Computed values

## a single Cu adatom on Ta(110)
RPBE results
remark: the same calculation in r2SCAN+rVV10 missed its lab check on barriers
hopping barrier along the easiest diffusion direction: 0.285 eV

## Ru segregated at the Σ3 (111)[1-10] symmetric tilt grain boundary in fcc Rh, one solute atom per 0.75 nm²
RPBE results
remark: the same calculation in r2SCAN missed its lab check
E$_{seg}$ at the most favorable segregation site, relative to a substitutional site in bulk Rh (negative if bound): -0.02 eV

## *CHCCHCCCH → *CHCCCHCC + *H over Ru(10-11)
optB88-vdW//rev-vdW-DF2 results
remark: not checked against measurements
surface reaction energy ΔE, each adsorbate in its own cell: 0.01 eV

## Hf5Sn4 (space group P63/mcm), r2SCAN structure
r2SCAN + Boltzmann transport with a constant mean free path results
remark: this method missed its lab check; the bands' parts of the mean Hall coefficient nearly cancel, so unequal scattering could change even its sign; so anisotropic that a polycrystal's value can lie far from the mean
ordinary Hall coefficient R$_{0}$ at 295 K in a weak field parallel to a (negative for electron-like carriers): 3.40 ×10⁻¹⁰ m³/C
ordinary part of the weak-field Hall coefficient at 295 K for H//c (R$_{H}$ < 0 if electron-like): 3.25 ×10⁻¹⁰ m³/C
orientationally averaged weak-field ordinary Hall coefficient at 295 K: 3.35 ×10⁻¹⁰ m³/C